First-principles data

formula; system; functional; remark; result
clean GaP(001)-2×4 with mixed dimers; "reaction H2S(g) → SH* + H* (dissociative adsorption; SH goes to the Ga atom and H to the P atom) at the two atoms of one dimer (bare Ga and bare P), simulation box cross-sectional area: 2.36 nm2"; r2SCAN+rVV10; charges from the smooth valence density; "Bader charge on the reacting Ga atom in the transition state 0.51 e; Bader charge on the reacting P atom in the transition state -0.75 e; Bader charge on the reacting S atom in the transition state -0.27 e; Bader charge on the reacting H atom in the transition state 0.16 e"
TiN(111) surface with every next-layer N site occupied by NH; reaction N-H* + GaMe3 → N-GaMe2* + CH4 (first ligand exchange), slab model with a 0.93 nm² lateral cell; r2SCAN+rVV10; -; "Bader charge of the reacting Ga atom at the transition state 1.45 e; Bader charge of the reacting C atom at the transition state -0.38 e"